DFT results

Crystal & Case & Functional & Remark & Surface stress f$_{xx}$ (x along the 2.96 Å cell edge, tensile > 0) [N/m] & Surface stress σ$_s$ perpendicular to the 2.96 Å cell vector (negative if compressive) [N/m] & Absolute off-diagonal component of the surface stress tensor, with one axis along the 2.96 Å cell edge [N/m] \\
\hline
freestanding (110)-oriented film of rocksalt MgO (Fm-3m, 5 cation layers thick) & unpassivated & r²SCAN+rVV10 & not checked against measurements & -4.59 & 7.09 & 0.00 \\